Calculated properties

We ran RPBE//rev-vdW-DF2 on the reaction Ni(tmeda)Cl2* + AlH3* → Ni(tmeda)Cl* + AlH3Cl* on Al-terminated NiAl(100) (tmeda: tetramethylethylenediamine) and found that its E_TS − E_IS, with the reactants adsorbed separately as the initial state is 0.53 eV.
We ran rev-vdW-DF2 on the reaction Rh(acac)(cod)* + O* → Rh(acac)* + cyclo[CH(O)CH2CH2CHCHCH2CH2CH]* on Rh(211) precovered with 7.9 O per nm² (1.78 nm² cell, acac: acetylacetonate, cod: 1,5-cyclooctadiene) (remark: this method missed its lab check on clean surfaces' barriers; the surface itself rearranges; the layer rearranges into a higher form than its reference, and a lower one may exist; the barrier may be too high, as the path starts above the reactants' lowest state; the barrier may be too low, as DFT didn't follow the whole path; a lower path may have been missed; DFT didn't follow the whole path) and found that its E_TS − E_IS, with the reactants adsorbed separately as the initial state is 3.29 eV.